Calculations on PtNi2Y2 (space group Immm) with DFT (r2SCAN) yield an EFG Vzz (Pt) of 19.8 ×10²¹ V/m² and a (Vxx − Vyy)/Vzz at the Pt site of 0.86.
Calculations on NiCdHgF6 (space group P-31c) with r²SCAN+U yield an EFG Vzz (Hg) of 12.9 ×10²¹ V/m², a (Vxx − Vyy)/Vzz at the Hg site of 0.00, a modulus of the mercury nuclear quadrupole coupling e²Qq/h of 121 MHz and a max. NQR freq. (Hg) of 60.4 MHz.
Calculations on Zn4Pt (space group I4/m) with DFT (r2SCAN) yield an EFG Vzz (Pt) of 6.29 ×10²¹ V/m² and a (Vxx − Vyy)/Vzz at the Pt site of 0.00.
Calculations on Al5AgPtCa (space group Imm2) with DFT (r2SCAN) yield an EFG Vzz (Pt) of 1.61 ×10²¹ V/m² and a (Vxx − Vyy)/Vzz at the Pt site of 0.87.
With DFT (r2SCAN), we obtain for Al2Au2Sc (space group I4/mmm) an EFG Vzz (Au) of -20.0 ×10²¹ V/m² and a (Vxx − Vyy)/Vzz at the Au site of 0.00.
Calculations on Sn4PtPdLa2 (space group Amm2) with DFT (r2SCAN) yield an EFG Vzz (Pt) of -1.76 ×10²¹ V/m² and a (Vxx − Vyy)/Vzz at the Pt site of 0.62.
Calculations on IrAg2LiF8 (space group P2/m) with r²SCAN+rVV10 yield an EFG Vzz (Ag) of -3.35 ×10²¹ V/m².
Calculations on Ag3IrMg6 (space group P2_1/m) with DFT (r2SCAN) yield an EFG Vzz (Ir) of -2.34 ×10²¹ V/m², a (Vxx − Vyy)/Vzz at the Ir site of 0.92, a modulus of the iridium nuclear quadrupole coupling e²Qq/h of 46.2 MHz and a max. NQR freq. (Ir) of 26.2 MHz.
Calculations on Zn8AuCa3 (space group R3m) with DFT (r2SCAN) yield an EFG Vzz (Au) of 0.62 ×10²¹ V/m², a (Vxx − Vyy)/Vzz at the Au site of 0.00, a modulus of the gold nuclear quadrupole coupling e²Qq/h of 8.17 MHz and a max. NQR freq. (Au) of 4.09 MHz.
With r²SCAN+rVV10, we obtain for AuK4I3 (space group Cmmm) an EFG Vzz (Au) of -0.73 ×10²¹ V/m², a (Vxx − Vyy)/Vzz at the Au site of 0.95, a modulus of the gold nuclear quadrupole coupling e²Qq/h of 9.62 MHz and a max. NQR freq. (Au) of 5.48 MHz.
With DFT (r2SCAN), we obtain for HfTiMn2Ir2Al2 (space group P-4m2) an EFG Vzz (Ir) of 2.20 ×10²¹ V/m², a (Vxx − Vyy)/Vzz at the Ir site of 0.99, a modulus of the iridium nuclear quadrupole coupling e²Qq/h of 43.5 MHz and a max. NQR freq. (Ir) of 25.0 MHz.
Calculations on C18H15F4IrNO (space group P-1) with r²SCAN+rVV10 yield an EFG Vzz (Ir) of 25.2 ×10²¹ V/m² and a (Vxx − Vyy)/Vzz at the Ir site of 0.50.
With r²SCAN+rVV10, we obtain for HgCs2BrCl3 (space group Immm) an EFG Vzz (Hg) of -8.18 ×10²¹ V/m² and a (Vxx − Vyy)/Vzz at the Hg site of 0.33.
With DFT (r2SCAN), we obtain for AlPtNi (space group I4mm) an EFG Vzz (Pt) of 2.86 ×10²¹ V/m² and a (Vxx − Vyy)/Vzz at the Pt site of 0.00.
Calculations on La3Pd3Au2 (space group P-62m) with DFT (r2SCAN) yield an EFG Vzz (Au) of 29.0 ×10²¹ V/m², a (Vxx − Vyy)/Vzz at the Au site of 0.00, a modulus of the gold nuclear quadrupole coupling e²Qq/h of 383 MHz and a max. NQR freq. (Au) of 192 MHz.
With DFT (r2SCAN), we obtain for RhAuS2 (space group C2/c) an EFG Vzz (Au) of -38.5 ×10²¹ V/m², a (Vxx − Vyy)/Vzz at the Au site of 0.17, a modulus of the gold nuclear quadrupole coupling e²Qq/h of 509 MHz and a max. NQR freq. (Au) of 256 MHz.